{"formula": "HgAlSCl", "sg": "P3m1", "xc": "MACE-MPA-0 (machine-learned potential)", "remark": "without LO-TO splitting", "highest zone-center phonon frequency [cm⁻¹]": 571}
{"formula": "W4Mo2C3", "sg": "Cm", "xc": "MACE-MPA-0 (machine-learned potential)", "remark": "without LO-TO splitting", "highest zone-center phonon frequency [cm⁻¹]": 613}
{"formula": "Ti2Cr2C3", "sg": "C2/m", "xc": "SevenNet-0 (machine-learned potential)", "remark": "without LO-TO splitting", "highest zone-center phonon frequency [cm⁻¹]": 644}
{"formula": "PdPtGe", "sg": "P3m1", "xc": "SevenNet-l3i5 (machine-learned potential)", "remark": "doubtful: it relaxed to a cell whose proportions differ from the given one's by over 8%; without LO-TO splitting", "highest zone-center phonon frequency [cm⁻¹]": 211}
{"formula": "GaVO4", "sg": "Cmcm", "xc": "CHGNet 0.3.0 (machine-learned potential)", "remark": "without LO-TO splitting", "highest zone-center phonon frequency [cm⁻¹]": 846}
{"formula": "KLi2LuSb2", "sg": "P-3m1", "xc": "GGA-PBEsol", "remark": "without LO-TO splitting", "highest zone-center phonon frequency [cm⁻¹]": 411}
{"formula": "CdHg2S3", "sg": "Imm2", "xc": "Stillinger-Weber (force field)", "remark": "without LO-TO splitting", "highest zone-center phonon frequency [cm⁻¹]": 362}
{"formula": "MgTaIr2", "sg": "P4/mmm", "xc": "PET-OMAD-S (machine-learned potential)", "remark": "without LO-TO splitting", "highest zone-center phonon frequency [cm⁻¹]": 311}
{"formula": "La2RhAs2", "sg": "P63/mmc", "xc": "GGA-PBEsol", "remark": "without LO-TO splitting", "highest zone-center phonon frequency [cm⁻¹]": 229}
{"formula": "RhCo2Ni2Al5", "sg": "P4/mmm", "xc": "MACE-MPA-0 (machine-learned potential)", "remark": "without LO-TO splitting", "highest zone-center phonon frequency [cm⁻¹]": 359}
{"formula": "MoNi2", "sg": "I4/mmm", "xc": "GGA-PBEsol", "remark": "without LO-TO splitting", "highest zone-center phonon frequency [cm⁻¹]": 271}
{"formula": "Pt3In2Sb", "sg": "Cmcm", "xc": "PET-MAD-S 1.6 (machine-learned potential)", "remark": "without LO-TO splitting", "highest zone-center phonon frequency [cm⁻¹]": 192}
{"formula": "Sc4GaGeC2", "sg": "P-6m2", "xc": "GGA-PBEsol", "remark": "without LO-TO splitting", "highest zone-center phonon frequency [cm⁻¹]": 567}
{"formula": "Mn5Si", "sg": "P4/mmm", "xc": "r²SCAN", "remark": "doubtful: it relaxed to a cell whose proportions differ from the given one's by over 8%; without LO-TO splitting", "highest zone-center phonon frequency [cm⁻¹]": 269}
{"formula": "Nb2Ni2GeSi", "sg": "Pmc21", "xc": "PET-OMat-S (machine-learned potential)", "remark": "without LO-TO splitting", "highest zone-center phonon frequency [cm⁻¹]": 399}
{"formula": "Li4SrAs2", "sg": "R-3m", "xc": "GGA-PBEsol", "remark": "without LO-TO splitting", "highest zone-center phonon frequency [cm⁻¹]": 427}
{"formula": "IrCo", "sg": "I41/amd", "xc": "PET-OMat-S (machine-learned potential)", "remark": "without LO-TO splitting", "highest zone-center phonon frequency [cm⁻¹]": 220}
{"formula": "Ba8La", "sg": "I4/mmm", "xc": "MACE-MPA-0 (machine-learned potential)", "remark": "without LO-TO splitting", "highest zone-center phonon frequency [cm⁻¹]": 75}
{"formula": "Y3IrNi2Al3", "sg": "P-62m", "xc": "PET-OMat-S (machine-learned potential)", "remark": "without LO-TO splitting", "highest zone-center phonon frequency [cm⁻¹]": 299}
{"formula": "Rb2AgRhCl6", "sg": "P-3m1", "xc": "GGA-PBEsol", "remark": "without LO-TO splitting", "highest zone-center phonon frequency [cm⁻¹]": 321}
{"formula": "Co3PdNi2", "sg": "P3m1", "xc": "MACE-MPA-0 (machine-learned potential)", "remark": "without LO-TO splitting", "highest zone-center phonon frequency [cm⁻¹]": 257}
{"formula": "Ta5Rh4Pd", "sg": "P4/mmm", "xc": "GGA-PBEsol", "remark": "without LO-TO splitting", "highest zone-center phonon frequency [cm⁻¹]": 200}
{"formula": "V2Al3", "sg": "P4/m", "xc": "GGA-PBEsol", "remark": "without LO-TO splitting", "highest zone-center phonon frequency [cm⁻¹]": 384}
{"formula": "ordered NiGe0.5Si0.5", "sg": "P21/m", "xc": "SevenNet-l3i5 (machine-learned potential)", "remark": "without LO-TO splitting", "highest zone-center phonon frequency [cm⁻¹]": 358}